Simulation summary

CsCl-type ThAs
functional: r2SCAN+D3(BJ)-ATM
energy of formation: -1.3 eV per atom

As₂Te₂S (R3m, No. 160)
functional: r2SCAN+rVV10
energy of formation: 0.0 eV per atom